DFT results

DD-PBE0 on HSE06 geometries gives the point defect F_C in 3C-silicon carbide [F-43m] (3C polytype, charge +2, spin 1/2, about C3v symmetry, nucleus: Si with 3 C at 1.81 to 1.82 Å, with the most spin, mean of 3 alike) (remark: probably depends on the cell's size; the isotropic part lacks core polarization) an isotropic hyperfine constant a(²⁹Si) of -23.8 MHz and a ²⁹Si anisotropic HFCC A_aniso (A∥ = A_iso + 2A_aniso) of -13.6 MHz.
PBEsol on HSE06 geometries gives Al_Si–Ge_Si in α-quartz silica [P3_221] (charge 0, spin 1/2, about C1 symmetry, nucleus: Si with 4 O at 1.59 to 1.62 Å, 3.5 Å from the atom with the most spin) (remark: HSE06, which gave the structure, may spread the hole too far; the isotropic part lacks core polarization) an isotropic hyperfine constant a(²⁹Si) of 4.36 MHz and a ²⁹Si anisotropic HFCC A_aniso (A∥ = A_iso + 2A_aniso) of -0.29 MHz.